First-principles data

* murdochite-type Ni6MnO8, start: r²SCAN: spin-polarised G0W0@r2SCAN E(lowest empty d) − E_CBM (G0W0, r2SCAN starting point) 0.00 eV
* NiSnF4 [P-1, #2], start: r²SCAN: spin-polarised G0W0@r2SCAN E(lowest empty d) − E_CBM (G0W0, r2SCAN starting point) 0.20 eV
* nickel tellurite [Pnma, #62], start: r²SCAN: spin-polarised G0W0@r2SCAN E(lowest empty d) − E_CBM (G0W0, r2SCAN starting point) 0.00 eV
* tetragonal strontium nickel tungstate, start: r²SCAN: spin-polarised G0W0@r2SCAN E(lowest empty d) − E_CBM (G0W0, r2SCAN starting point) 0.00 eV
* monoclinic CuMnO2, start: r²SCAN: spin-polarised G0W0@r2SCAN E(lowest empty d) − E_CBM (G0W0, r2SCAN starting point) 0.00 eV
* SrNi4O8 [R-3m, #166], start: r²SCAN: spin-polarised G0W0@r2SCAN E(lowest empty d) − E_CBM (G0W0, r2SCAN starting point) 0.00 eV
* nickel monoxide [Fm-3m, #225], start: r²SCAN: spin-polarised G0W0@r2SCAN E(lowest empty d) − E_CBM (G0W0, r2SCAN starting point) 0.23 eV